DFT results

r²SCAN on HSE06 geometries predicts that a gallium-on-titanium substitution neighboring a vacancy on the oxygen sublattice (Ga(Ti)–V(O)) in rutile TiO2 (charge +2, spin 1/2, about C1 symmetry, nucleus: Ti with 6 O at 1.87 to 2.14 Å, 2.14 Å from the atom with the most spin) has a quadrupole coupling eQVzz/h of ⁴⁷Ti of -20.9 MHz and a net spin on the atom (in its Voronoi cell) of -0.022 electrons. HSE06 predicts that a titanium-on-aluminum substitution neighboring a zinc-on-aluminum substitution (Ti(Al)–Zn(Al)) in AlN (charge -1, spin 1/2, about Cs symmetry, nucleus: Ti with 4 N at 1.90 to 2.10 Å, part of the defect and with the most spin) (remark: not checked against measurements) has a quadrupole coupling eQVzz/h of ⁴⁷Ti of 28.2 MHz and a field-gradient asymmetry η of 0.86. HSE06 predicts that Ti on Mg's site next to interstitial H in MgO in Fm-3m (charge 0, spin 1/2, about Cs symmetry, nucleus: Ti with 1 H at 1.62 Å and 6 O at 2.15 to 2.18 Å, part of the defect and with the most spin) (remark: not checked against measurements) has a quadrupole coupling eQVzz/h of ⁴⁷Ti of 46.8 MHz and a field-gradient asymmetry η of 0.67. DD-PBE0 on HSE06 geometries gives a carbon-on-oxygen substitution neighboring a titanium-on-hafnium substitution (C(O)–Ti(Hf)) in m-HfO2 (charge +1, spin 1/2, on the O site with 3 Hf at a mean 2.08 Å, about C1 symmetry, nucleus: Ti with 1 C at 1.96 Å and 6 O at 1.99 to 2.23 Å, part of the defect, 1.96 Å from the atom with the most spin) (remark: not checked against measurements; this charge is never the stable one) a quadrupole coupling eQVzz/h of ⁴⁷Ti of -32.0 MHz.